Simulation summary

wurtzite zinc monoxide in P63mc, tin–silver complex (SnZn–AgZn), charge +2, spin 1/2, about C1 symmetry, nucleus: Zn with 4 O at 1.96 to 1.98 Å, 3.44 Å from the atom with the most spin / DD-PBE0 on HSE06 geometries / ⁶⁷Zn quadrupolar coupling constant CQ 2.88 MHz / net spin within the atom's Voronoi cell 0.003 electrons
rutile tin(IV) oxide in P42/mnm, zinc-for-tin substitution (ZnSn), charge -1, spin 1/2, about Cs symmetry, nucleus: Zn with 6 O at 2.01 to 2.28 Å, part of the defect, 2.28 Å from the atom with the most spin / HSE / ⁶⁷Zn quadrupolar coupling constant CQ 10.4 MHz / η 0.10 / net spin within the atom's Voronoi cell -0.003 electrons / net s-electron spin within the atom's projector augmented-wave sphere -0.001 electrons / net p-electron spin within the atom's projector augmented-wave sphere -0.002 electrons / d-orbital spin population in the atom's PAW sphere 0.001 electrons